Computed values

DFT-r2SCAN gives diiron nitride in P-1, No. 2 a bulk elastic modulus of 170 GPa. In the lab, Fe2N (ζ, Pbcn) shows a bulk modulus of 162 GPa.
r²SCAN+rVV10 gives BaTi(BO3)2 in P-31c a bulk elastic modulus of 111 GPa.